First-principles data

CrSr$_2$O$_4$Cl (Pbcm) / r2SCAN+U fit to orders, mean field / mean-field Curie temperature by the fit to orders 3 K
Cr$_5$CsSe$_8$ (C2/m) / r2SCAN fit to orders, mean field / mean-field Curie temperature by the fit to orders 309 K
paramontroseite VO$_2$ (Pnma) / r2SCAN+U fit to orders, mean field / mean-field Curie temperature by the fit to orders 134 K
VFeSb$_2$O$_8$ (Imm2), transition: Curie / r2SCAN+U fit to orders / mean-field Curie temperature by the fit to orders 152 K / Curie-Weiss temperature by the fit to orders -212 K / magnon bandwidth by the fit to orders 49 meV
CrCsBrCl$_2$ (I4/mcm) / r2SCAN+U+rVV10 fit to orders, mean field / mean-field Curie temperature by the fit to orders 323 K
KVS$_2$O$_8$ (R-3) / r2SCAN+U fit to orders, mean field / mean-field Curie temperature by the fit to orders 4 K
CrSeCl (Pmmn), transition: Curie / r2SCAN+rVV10 fit to orders, mean field / mean-field Curie temperature by the fit to orders 305 K
MnBiO$_3$ (R-3), transition: Curie / r2SCAN+U fit to orders, mean field / mean-field Curie temperature by the fit to orders 589 K
Cs3CoFeO5 (Pm), transition: Curie / r2SCAN+U fit to orders, mean field / mean-field Curie temperature by the fit to orders 1486 K
Fe2O3 (C2/m), transition: Curie / r2SCAN+U fit to orders / mean-field Curie temperature by the fit to orders 793 K / Curie-Weiss temperature by the fit to orders -1363 K; vs measured: Fe2O3 (hematite, R-3c): Curie-Weiss temperature = -2000 K
Cr$_2$LiF$_6$ (Pc), transition: Curie / r2SCAN fit to orders, mean field / mean-field Curie temperature by the fit to orders 166 K
Cr$_2$MgTe$_4$ (Fd-3m) / r2SCAN fit to orders, mean field / mean-field Curie temperature by the fit to orders 339 K